We ran PBEsol on Sc2Ru in Fd-3m, #227 and found that its formation energy is -0.4 eV per atom.
We ran r2SCAN on Nb2B in P-3m1, #164 and found that its formation energy is -0.4 eV per atom.